## NbSi2 [P6222], 0.2 at.% excess Si
PBEsol + dilute-defect thermodynamics results
remark: the same calculation in r2SCAN missed its lab check on diffusion in compounds; a lower path may exist
apparent activation energy for diffusion parallel to c by the Nb vacancy mechanism at 300 °C, formation and migration energies combined: 5.14 eV
Ea = E_f + Em for diffusion along [001] mediated by Si antisite-vacancy pairs at 300 °C, effective value: 4.23 eV
total effective activation energy along c for diffusion by vacancy pairs (divacancies) at 300 °C, formation plus migration: 6.10 eV